{"formula": "gaseous benzenethiol (PhSH)", "case": "C atom (bonded to H and 2 C; C-C 1.39 Å; the lower in binding energy of 2 such), isolated molecular species", "xc": "RPBE ΔSCF on r2SCAN+rVV10 geometries", "C 1s photoelectron peak position on a vacuum-referenced binding-energy scale calibrated with one experimental line [eV]": 289.99, "ΔBE(C 1s) vs. gas-phase CH4 (reference C bonded to 4 H) [eV]": -0.85}
{"formula": "low-cristobalite SiO2 (101) facet terminated by single silanols at 4.9/nm²", "case": "C atom (in C3H10HfNO2; bonded to 2 H, N and C) of the adsorbed product of the step O-Hf(NEtMe)2(OH)* + H2O → O-Hf(NEtMe)(OH)2* + HNEtMe (earlier: Hf(NEtMe)4 binds at O-H and loses NEtMe as HNEtMe, then H2O replaces the grafted group's NEtMe with OH, releasing HNEtMe), at a coverage of 0.61/nm²", "xc": "r2SCAN ΔSCF on r2SCAN+rVV10 geometries", "remark": "its lab check passed, but had no case like this; the product may have lower forms", "BE(C 1s) relative to E_vac of the surface prior to adsorption (single-line experimental calibration) [eV]": 291.21}
{"formula": "bare (10-10) face of AlN", "case": "C atom (in C3H9Si; bonded to 3 H and Si, and to Al of the surface) of the adsorbed product of the step SiMe3(NMe2) → SiMe3* + NMe2*, at a coverage of 1.08/nm²", "xc": "r2SCAN ΔSCF on r2SCAN+rVV10 geometries", "remark": "its lab check passed, but had no case like this; the product may have lower forms", "BE(C 1s) relative to E_vac of the surface prior to adsorption (single-line experimental calibration) [eV]": 289.70}
{"formula": "uncovered (110) face of tungsten", "case": "C atom (in C8H22MoN4; bonded to 2 H and N, and to W of the surface) of reacted Mo(NMe2)4 (split into C8H22MoN4 (on W) and 2 × H (on W)), at a coverage of 0.88/nm²", "xc": "RPBE ΔSCF on r2SCAN+rVV10 geometries", "remark": "its lab check passed, but had no case like this; other products may be lower", "E_B(C 1s) (E_F = 0, calibrated to one experimental line) [eV]": 283.79}
{"formula": "bare Ru(0001)", "case": "C atom (in C4H9S; bonded to 2 H and 2 C; one of 2 alike) of reacted BuSH (split into C4H9S (on Ru) and H (on Ru)), coverage 0.99 per nm²", "xc": "r2SCAN ΔSCF on r2SCAN+rVV10 geometries", "remark": "its lab check passed, but had no case like this; other products may be lower", "E_B(C 1s) (E_F = 0, calibrated to one experimental line) [eV]": 284.50}
{"formula": "bare Pnma-NiSi(010) (shortest cell edge along b)", "case": "C atom (in C4H10Al; bonded to 2 H, C and Al, and to Ni of the surface) of reacted AlEt3 (split into C4H10Al (on Ni) and C2H5 (on Si)), at a coverage of 0.89/nm²", "xc": "PBEsol ΔSCF on r2SCAN+rVV10 geometries", "remark": "its lab check passed, but had no case like this; the thin slab distorts; the surface is metastable, as it has a lower form; other products may be lower", "E_B(C 1s) (E_F = 0, calibrated to one experimental line) [eV]": 283.82}
{"formula": "bare (110) face of InP", "case": "C atom (bonded to 3 H and C) of intact adsorbed EtSH, at a coverage of 0.68/nm²", "xc": "HSE06 ΔSCF on r2SCAN+rVV10 geometries", "remark": "its lab check passed, but had no case like this", "BE(C 1s) relative to E_vac of the surface prior to adsorption (single-line experimental calibration) [eV]": 290.26}
{"formula": "p(2×2) asymmetric-dimer reconstruction of clean Si(100)", "case": "C atom (in CH3In; bonded to 3 H and In) of reacted InMe3 (split into CH3In (on Si) and 2 × CH3 (on Si)), at a coverage of 0.85/nm²", "xc": "PBEsol ΔSCF on r2SCAN+rVV10 geometries", "remark": "its lab check passed, but had no case like this; other products may be lower", "BE(C 1s) relative to E_vac of the surface prior to adsorption (single-line experimental calibration) [eV]": 288.61}
{"formula": "uncovered (111) face of iridium", "case": "C atom (in C2H6N; bonded to 3 H and N; one of 2 alike) of the adsorbed product of the step SiMe3* → SiMe2* + Me* (earlier: SiMe3(NMe2) dissociates at its bond to NMe2), at a coverage of 0.98/nm²", "xc": "PBEsol ΔSCF on r2SCAN+rVV10 geometries", "remark": "its lab check passed, but had no case like this; the product may have lower forms", "E_B(C 1s) (E_F = 0, calibrated to one experimental line) [eV]": 284.90}
{"formula": "p(2×2) asymmetric-dimer reconstruction of clean Ge(100)", "case": "C atom (in C2H5; bonded to 3 H and C) of reacted ZnEt2 (split into C2H5Zn (on Ge) and C2H5 (on Ge)), at a coverage of 0.78/nm²", "xc": "HSE06 ΔSCF on r2SCAN+rVV10 geometries", "remark": "its lab check passed, but had no case like this; other products may be lower", "BE(C 1s) relative to E_vac of the surface prior to adsorption (single-line experimental calibration) [eV]": 289.46}
{"formula": "gaseous N,N'-di-tert-butylacetamidine (HtBu-amd)", "case": "C atom (bonded to 3 H and C; C-C 1.53 Å; the highest in binding energy of 3 such), isolated molecule", "xc": "RPBE ΔSCF on r2SCAN+rVV10 geometries", "C 1s photoelectron peak position on a vacuum-referenced binding-energy scale calibrated with one experimental line [eV]": 290.37, "ΔBE(C 1s) vs. gas-phase CH4 (reference C bonded to 4 H) [eV]": -0.47}
{"formula": "gaseous tetraisopropoxotitanium (Ti(OiPr)4)", "case": "C atom (bonded to 3 H and C; one of 8 alike), isolated molecule", "xc": "PBEsol ΔSCF on r2SCAN+rVV10 geometries", "C 1s photoelectron peak position on a vacuum-referenced binding-energy scale calibrated with one experimental line [eV]": 290.15, "ΔBE(C 1s) vs. gas-phase CH4 (reference C bonded to 4 H) [eV]": -0.69}